DFT results

An O_{N} center (site 4 of 4) in ordered Ta0.875Nb0.125N (C2, monoclinic) (site fraction 1/24) was studied in DFT-HSE06, where its ΔE_sub equals -0.38 eV. Within DFT-PBEsol, a Mn_{Cr} center in Cr1 Mo2 O6 V1 (R3, rhombohedral) (site fraction 1/4) is found to have a ΔE_sub of 0.57 eV.